DFT results

r²SCAN predicts that Ba<sub>4</sub>RhAsBrCl [P2/m] (+2% [010] uniaxial strain) has an E<sub>strain</sub> of 1.781 meV/atom and a uniaxial stress (tension positive) of 0.796 GPa.
GGA-PBEsol gives Li<sub>2</sub>BaSe<sub>2</sub> [I4/mmm] (remark: doubtful) an electron effective mass m* of 0.43 m_e.